DFT results

α-quartz SiO2 [P3221], C on O's site next to interstitial Cu, charge +1, spin 1, about C1 symmetry, nucleus: Si with 3 O at 1.61 to 1.62 Å and 1 C at 1.79 Å, 1.79 Å from the atom with the most spin by r2SCAN on HSE06 geometries (remark: the ground state is unsure; the isotropic part lacks core polarization) => isotropic ²⁹Si hyperfine coupling a 23.3 MHz, axial ²⁹Si hyperfine coupling b (A∥ = a + 2b) -1.21 MHz
4H-SiC [P63mc], Ti on Si's site next to a vacancy of Si, 4H polytype, charge -3, spin 1/2, on the hexagonal site of Si and the quasi-cubic site of Si, about C1 symmetry, nucleus: Si with 4 C at 1.83 to 1.90 Å, 1.83 Å from the atom with the most spin by DD-PBE0 on HSE06 geometries (remark: the isotropic part lacks core polarization) => isotropic ²⁹Si hyperfine coupling a 27.4 MHz, axial ²⁹Si hyperfine coupling b (A∥ = a + 2b) 0.58 MHz